Computed values

With HSE06 + transition-state theory with r²SCAN prefactors, we obtain for interstitial Cl in non-crystalline InGaZnO4 (mean value over the sites) (remark: a learned potential made the glass; not checked against measurements; a lower hop is often missed; one hop doesn't show how mobile it is) a log10 of the lowest-barrier hop's rate per second (charge -1, Cl moves to another place, at 100 °C) of -3.7, a log10 of the lowest-barrier hop's rate per second (charge -1, Cl moves to another place, at 250 °C) of 1.0 and a log10 of the lowest-barrier hop's rate per second (charge -1, Cl moves to another place, at 400 °C) of 3.6.